Ni2Pt7(11-20) slab (space group P-31m), 4.7 Å film; HSE06 (remark: doubtful); work function 5.5 eV
B2MoNi(0 1 0) slab (space group P21/m), 4.5 Å film; LDA; work function 5.1 eV
ordered Hf0.25Zr0.5Ti0.25Te2 (space group P2/m), two-dimensional (2D) nanosheet, 1 layer; rev-vdW-DF2 (remark: doubtful); work function 5.0 eV
AuNi6Zn5(0 0 1) slab (space group P2/m), 6.2 Å film; r²SCAN (remark: doubtful: the cell's symmetry or starting geometry may have kept it from a lower structure); work function 4.9 eV